Computed values

Q: What does HSE06 give for ordered LiZnAs$_{0.75}$P$_{0.25}$ (space group #215) (remark: doubtful: it includes the strain energy of another functional's geometry)?
A: The mixing enthalpy with respect to F$\bar{4}$3m LiZnP and F$\bar{4}$3m LiZnAs is 3.267 meV per atom.

Task: estimate the PBEsol result for a neutral C vacancy (site 4 of 6) in PbSiC2 (space group P3m1) (36-atom cell).
Answer: mean radial displacement of the defect's first coordination shell (positive outward) 0.014 Å and largest host-atom relaxation distance 0.323 Å

Q: What does LDA give for the (110) surface of WMoN2 (space group Pmm2) (5.0 Å film)?
A: The electron work function is 3.8 eV.

Q: What does r2SCAN give for Mg4SnSiO8 (space group F-43m)?
A: The volume is 10 Å³/atom.

Q: What does WC give for the Sn$_2$SiGe$_3$(11$\bar{2}$0) surface (space group #156) (8.5 Å film, hydrogen-capped)?
A: The conduction band minimum below the vacuum level is 3.6 eV.

Task: estimate the HSE06@PBE result for a sheet of SnPtS4 (space group P2/m) (2 layers).
Answer: calculated energy band gap 2.0 eV

Task: estimate the LDA result for a thin (11$\bar{2}$0)-oriented layer of lithium (about 8 Å thick).
Answer: mean density of states in a window of roughly ±0.2 eV centred on E$_F$ 0.563 states/eV per atom

Q: What does r2SCAN give for K$_2$SbNbO$_6$ (space group #25)?
A: The calculated widest gap in the density of states around E$_F$ is 1.310 eV and the calculated HOMO-LUMO gap is 1.310 eV.

Q: What does PBEsol give for the Hg$_2$AsI(11$\bar{2}$0) surface (space group #160) (9.0 Å film)?
A: The nearest-neighbor distance averaged over all atoms is 2.588 Å, the slab thickness between the outermost nuclei is 7.241 Å and the minimum distance between any two atoms is 2.487 Å.

Q: What does PBE+D3(BJ) give for a nanosheet of Ga$_6$Se$_5$S (remark: doubtful: it includes the strain energy of another functional's geometry)?
A: The ΔE$_{mix}$ vs. isostructural 2D GaSe and 2D GaS is 1.545 meV per atom.

Q: What does PBEsol give for the Al$_\text{Si}$ defect in sinoite (disilicon dinitride oxide) (1 in 12) (remark: doubtful)?
A: The total spin moment per cell is 0.174 Bohr magnetons and the highest spin moment of any atom is 0.025 Bohr magnetons.

Task: estimate the PET-OMat-S+D3(BJ) (machine-learned potential) result for GeHfSn4N8 (space group Pm).
Answer: formation energy per atom -0.2 eV per atom